Calculated properties

Si vacancy with 2 N in place of 2 C beside it near the interface of nitrided SiO2 on the polar faces of 4H-SiC, 3.2 Å into the 4H-SiC from interface 1, the Si face, (0001), of 4H-SiC against nitrided SiO2 / hybrid DFT (HSE06) (remark: one site in one model; a broken-symmetry spin state; this method missed its lab check) / transition level above valence band of 4H-SiC (0/-1) 1.54 eV